{"formula": "AlIrNiY₂", "sg": "Imm2", "case": "neutral Y vacancy defect (v(Y)), vs. pure elements, 30 atoms/cell", "xc": "HSE", "remark": "doubtful: it includes the strain energy of another functional's geometry", "defect formation energy [eV]": 2.89}
{"formula": "Sr3Mg4Y", "sg": "P4/mmm", "case": "neutral Sr interstitial, 32-atom cell", "xc": "r²SCAN", "D(E) averaged from about 0.4 eV below to about 0.4 eV above E_F [states/eV per atom]": 0.823}